Simulation summary

We ran r2SCAN on a Si dangling bond (backed by three O) with added Br near the interface of SiO2 on Si0.75Ge0.25(110) strained to Si (4.3 Å into the amorphous SiO2 from interface 2) (remark: one site in one model; the site was built around H, so may be tight; a lower structure may be missing; not checked against measurements) and found that its energy released on binding a free Br atom, with the defect in charge state 0 both before and after is 3.96 eV, its energy gain upon attaching an isolated bromine atom with the electron chemical potential at the VBM of Si₀.₇₅Ge₀.₂₅ is 3.67 eV, its Br binding energy relative to the gas-phase atom (positive when bound, E_F midway between the VBM and CBM of Si₀.₇₅Ge₀.₂₅) is 3.94 eV and its binding energy with respect to free atomic bromine for a Fermi level at the Si₀.₇₅Ge₀.₂₅ conduction-band edge (positive means favourable) is 3.96 eV.